DFT results

ZnAlSbTe (R3m, #160), negative charge carriers (e⁻) by r2SCAN with spin–orbit coupling → highest power factor over relaxation time (with a coefficient of at least 100 microvolt per K, 300 K) 20 ×10¹⁰ W/(m K² s)
In2TeSe2 (I4_1md, #109) by r2SCAN+rVV10 → volume 33.9 Å³ per atom
Rb3Sc3ThTe8 (R-3m, #166), T = 300 K by r2SCAN+rVV10 → cubic forces at classical thermal displacements percent of harmonic 21, four phonon percent of heat carrying phonons scattering 8, tunnelling percent of conductivity 11
RbBe2P3O10 (C2/c, #15), T = 300 K by r2SCAN → lattice thermal conductivity (a) 3.2 W/(m K), lattice thermal conductivity (b) 2.2 W/(m K), lattice thermal conductivity (c) 1.9 W/(m K)